{"compound": "antipolar orthorhombic (Pbca) HfO2 with La on 12.5% of the cation sites and compensating vacancies on 3.12% of the O sites", "system": "clamped to the polar phase's (001) plane at 0% biaxial strain, in its own lowest orientation, one quasi-random Hf28La4O62 cell", "method": "GGA-PBEsol", "remark": "not checked against measurements", "energy relative to the polar orthorhombic Pca2_1 film [meV per formula unit]": 0.5}
{"compound": "polar Pca2₁ ZrO2 containing La on 6.25% of cation sites together with compensating O-site vacancies on 1.56% of O sites", "system": "0% biaxial strain relative to the polar phase's (111) plane, lowest-energy orientation for this phase, one Zr30La2O63 SQS cell", "method": "GGA-PBEsol", "remark": "not checked against measurements", "energy relative to the polar orthorhombic Pca2_1 film [meV per formula unit]": 0.0}
{"compound": "polar Pca2₁ Hf0.5Zr0.5O2 containing Ca on 6.25% of cation sites together with compensating O-site vacancies on 3.12% of O sites", "system": "0% biaxial strain relative to the polar phase's (001) plane, lowest-energy orientation for this phase, one Hf15Zr15Ca2O62 SQS cell", "method": "r2SCAN meta-GGA", "remark": "not checked against measurements", "energy relative to the polar orthorhombic Pca2_1 film [meV per formula unit]": 0.0}
{"compound": "tetragonal (P42/nmc) phase of HfO2 doped with Gd on 6.25% of cation sites, with 1.56% of the O sites vacant for charge compensation", "system": "-1% biaxial strain relative to the polar phase's (111) plane, lowest-energy orientation for this phase, one Hf30Gd2O63 SQS cell", "method": "HSE06 on r2SCAN+rVV10 geometries", "remark": "the same calculation in r2SCAN+rVV10 missed its lab check; the tetragonal cell is distorted, and is tetragonal only on average", "energy relative to the polar orthorhombic Pca2_1 film [meV per formula unit]": 22.5}
{"compound": "polar Pca2₁ HfO2 containing Sc on 6.25% of cation sites together with compensating O-site vacancies on 1.56% of O sites", "system": "+3% biaxial strain relative to the polar phase's (111) plane, lowest-energy orientation for this phase, one Hf30Sc2O63 SQS cell", "method": "r2SCAN meta-GGA", "remark": "not checked against measurements", "energy relative to the polar orthorhombic Pca2_1 film [meV per formula unit]": 0.0}
{"compound": "tetragonal P42/nmc Hf0.5Zr0.5O2 with N occupying 3.12% of anion sites and compensating V_O on 1.56% of O sites", "system": "0% biaxial strain relative to the polar phase's (001) plane, lowest-energy orientation for this phase, one Hf16Zr16O61N2 SQS cell", "method": "DFT-LDA", "remark": "the same calculation in r2SCAN+rVV10 missed its lab check", "energy relative to the polar orthorhombic Pca2_1 film [meV per formula unit]": 28.3}
{"compound": "antipolar orthorhombic (Pbca) Hf0.5Zr0.5O2 doped with 3.12 cat.% Ba, charge-compensated by oxygen vacancies on 1.56% of the O sites", "system": "+2% biaxial strain relative to the polar phase's (111) plane, lowest-energy orientation for this phase, one Zr16Hf15BaO63 SQS cell", "method": "HSE06 on r2SCAN+rVV10 geometries", "remark": "not checked against measurements", "energy relative to the polar orthorhombic Pca2_1 film [meV per formula unit]": -1.4}
{"compound": "Nd-doped m-ZrO2 (P21/c), 6.25 cat% Nd, with 1.56% compensating O vacancies", "system": "+2% biaxial strain relative to the polar phase's (001) plane, lowest-energy orientation for this phase, one Zr30Nd2O63 SQS cell", "method": "r2SCAN+rVV10", "remark": "not checked against measurements", "energy relative to the polar orthorhombic Pca2_1 film [meV per formula unit]": -39.7}
{"compound": "polar Pca2₁ HfO2 containing La on 6.25% of cation sites together with compensating O-site vacancies on 1.56% of O sites", "system": "-1% biaxial strain relative to the polar phase's (111) plane, lowest-energy orientation for this phase, one Hf30La2O63 SQS cell", "method": "DFT-LDA", "remark": "not checked against measurements", "energy relative to the polar orthorhombic Pca2_1 film [meV per formula unit]": 0.0}
{"compound": "monoclinic (P21/c) ZrO2 with Zn on 3.12% of the cation sites and compensating vacancies on 1.56% of the O sites", "system": "clamped to the polar phase's (111) plane at +2% biaxial strain, in its own lowest orientation, one quasi-random Zr31ZnO63 cell", "method": "GGA-PBEsol", "remark": "not checked against measurements", "energy relative to the polar orthorhombic Pca2_1 film [meV per formula unit]": -19.3}
{"compound": "orthorhombic (oIII, Pca2_1) ZrO2 with 3.12% of its oxygen sites left vacant without charge compensation", "system": "lattice-matched to the (001) plane of the polar phase at 0% biaxial strain, in its own lowest-energy orientation, Zr32O62 supercell", "method": "r2SCAN meta-GGA", "remark": "not checked against measurements", "energy relative to the polar orthorhombic Pca2_1 film [meV per formula unit]": 0.0}
{"compound": "polar orthorhombic (Pca21) HfO2 with Y on 12.5% of the cation sites and compensating vacancies on 3.12% of the O sites", "system": "clamped to the polar phase's (111) plane at -2% biaxial strain, in its own lowest orientation, one quasi-random Hf28Y4O62 cell", "method": "r2SCAN meta-GGA", "remark": "not checked against measurements", "energy relative to the polar orthorhombic Pca2_1 film [meV per formula unit]": -0.2}
{"compound": "tetragonal (P42/nmc) ZrO2 with Lu on 6.25% of the cation sites and compensating vacancies on 1.56% of the O sites", "system": "clamped to the polar phase's (111) plane at 0% biaxial strain, in its own lowest orientation, one quasi-random Zr30Lu2O63 cell", "method": "GGA-PBEsol", "remark": "the same calculation in r2SCAN+rVV10 missed its lab check", "energy relative to the polar orthorhombic Pca2_1 film [meV per formula unit]": 4.9}
{"compound": "t-ZrO2 (P42/nmc)", "system": "in-plane lattice fixed to the polar phase's (011) plane at 0% biaxial strain, most stable orientation of this phase", "method": "DFT-LDA", "remark": "the same calculation in r2SCAN+rVV10 missed its lab check", "energy relative to the polar orthorhombic Pca2_1 film [meV per formula unit]": 22.7}